Calculated properties

Calculations on GaAsSe (No. 166) (temperature: 600, bands: hse06, carriers: electrons, doping: 19) with r2SCAN's bands fitted to HSE06's (with spin-orbit coupling) yield an input bandgap (HSE06+SOC) of 0.95 eV.

With r2SCAN's bands fitted to HSE06's (with spin-orbit coupling), we obtain for CuAgP4 (No. 14) (temperature: 600, bands: hse06, carriers: holes, doping: 19) an input bandgap (HSE06+SOC) of 1.35 eV.

Calculations on CuAu-ordered AgInS2 (temperature: 600, bands: hse06, carriers: holes, doping: 19) with r2SCAN's bands fitted to HSE06's (with spin-orbit coupling) yield an input bandgap (HSE06+SOC) of 1.29 eV.

Calculations on SiC (No. 164) (temperature: 900, bands: hse06, carriers: holes, doping: 19) with r2SCAN's bands fitted to HSE06's (with spin-orbit coupling) yield an input bandgap (HSE06+SOC) of 1.25 eV.

With r2SCAN's bands fitted to HSE06's (with spin-orbit coupling), we obtain for galena (PbS) (temperature: 300, bands: hse06, carriers: holes, doping: 19) an input bandgap (HSE06+SOC) of 0.32 eV.

Calculations on KSnSb (No. 186) (temperature: 600, bands: hse06, carriers: electrons, doping: 19) with r2SCAN's bands fitted to HSE06's (with spin-orbit coupling) yield an input bandgap (HSE06+SOC) of 0.64 eV.

Calculations on BiScTe3 (No. 62) (temperature: 600, bands: hse06, carriers: holes, doping: 19) with r2SCAN's bands fitted to HSE06's (with spin-orbit coupling) yield an input bandgap (HSE06+SOC) of 0.67 eV.

With r2SCAN's bands fitted to HSE06's (with spin-orbit coupling), we obtain for Ba3BN3 (No. 19) (temperature: 900, bands: hse06, carriers: electrons, doping: 19) an input bandgap (HSE06+SOC) of 1.77 eV.

With r2SCAN's bands fitted to HSE06's (with spin-orbit coupling), we obtain for Mg5ZnSb2As2 (No. 156) (temperature: 300, bands: hse06, carriers: electrons, doping: 19) an input bandgap (HSE06+SOC) of 0.43 eV.

With r2SCAN's bands fitted to HSE06's (with spin-orbit coupling), we obtain for Ag3Au3Nb2Te8 (No. 160) (temperature: 300, bands: hse06, carriers: holes, doping: 19) an input bandgap (HSE06+SOC) of 1.50 eV.

With r2SCAN's bands fitted to HSE06's (with spin-orbit coupling), we obtain for Cu3WSbTe3 (R3m) (temperature: 900, bands: hse06, carriers: electrons, doping: 19) an input bandgap (HSE06+SOC) of 0.78 eV.

With r2SCAN's bands fitted to HSE06's (with spin-orbit coupling), we obtain for rutile (TiO2) (temperature: 900, bands: hse06, carriers: holes, doping: 19) an input bandgap (HSE06+SOC) of 3.39 eV.